Calculations on SrBiSe2F in P4/nmm with HSE06 yield a calculated band gap of 1.00 eV.

With r²SCAN, we obtain for AuCsS₂ in P2/c, monoclinic a calculated band gap of 1.05 eV.

Calculations on indium selenide chloride (InSeCl) in R3m, rhombohedral with r2SCAN+rVV10 yield a calculated band gap of 1.94 eV.

With HSE06, we obtain for As₄TeSe₅ in P1̄, triclinic a calculated band gap of 1.85 eV. When As2Se2.5Te0.5 (alloy, amorphous) is measured, the optical gap is 1.13 eV (298 K, photon energy where absorption coefficient is about 8 cm-1, optical transmission).

With DD-r2SCANH with spin-orbit coupling, we obtain for ZnAl2Te4 in I-42m a calculated band gap of 1.91 eV.

With HSE06, we obtain for CO2 in Pa-3 a calculated band gap of 8.63 eV.

With r²SCAN, we obtain for GaCu₂Ca in R3̄m, rhombohedral a calculated band gap of 0.00 eV.

With r2SCAN+U, we obtain for CrLi₂O₃ in Immm, orthorhombic a calculated band gap of 0.00 eV.

Calculations on RaThBr6 in P-31c with r2SCAN+rVV10 yield a calculated band gap of 4.43 eV.

With HSE06, we obtain for ScBiSe₃ in Pnma, orthorhombic a calculated band gap of 1.69 eV.

Calculations on TiPdF₆ in R3̄, rhombohedral with HSE06 yield a calculated band gap of 4.06 eV.

Calculations on AlLiSi₂O₆ in C2, monoclinic with HSE06 yield a calculated band gap of 6.90 eV.

Calculations on BaSnS₂O₈ in C2, monoclinic with PBE yield a calculated band gap of 4.20 eV.

Calculations on potassium telluride (K₂Te) in Fm3̄m, cubic with r2SCAN0 yield a calculated band gap of 3.80 eV.

With HSE06, we obtain for Zn₄CsSb₃ in P4/mmm, tetragonal a calculated band gap of 0.00 eV.

Calculations on Ti₂Lu₂O₅Se₂ in I4/mmm, tetragonal with HSE06 yield a calculated band gap of 1.25 eV.

Calculations on Zn₄RbSbAs₂ in R3̄m, rhombohedral with HSE06 yield a calculated band gap of 0.42 eV.

With HSE06, we obtain for CsTl4Cl5 in R-3m a calculated band gap of 3.57 eV.

With r²SCAN, we obtain for Cu₂CsF₅ in C2/c, monoclinic a calculated band gap of 1.29 eV.

Calculations on ThOs2B2 in Fddd with r²SCAN yield a calculated band gap of 0.00 eV.

With DD-RSH-CAM with spin-orbit coupling, we obtain for BaRaSiS₄ in Pnma, orthorhombic a calculated band gap of 4.91 eV.

Calculations on CoMn4O4(PO4) in I-4m2 with r²SCAN yield a calculated band gap of 0.00 eV.

Calculations on MoCrF₆ in P2₁/c, monoclinic with r2SCAN+U yield a calculated band gap of 2.52 eV.

With HSE06, we obtain for KBiIn2O6 in C2/m a calculated band gap of 3.09 eV.